Calculated properties

With HSE06, we obtain for a neutral Al antisite on the Ir site in IrAl$_{2}$O$_{6}$ (P4$_{2}$/mnm) (36 atoms per supercell, pure elements as reference) (remark: doubtful: it includes the strain energy of another functional's geometry) a defect formation energy of -2.60 eV.